Calculated properties

crystal	symmetry	theory	result
hexagonal AlHfNi<sub>6</sub>	P-6m2	r2SCAN meta-GGA	formation energy -0.39 eV per atom
Cs3AgTe	P63/m	DFT (PBEsol)	volume 46.3 Å³ per atom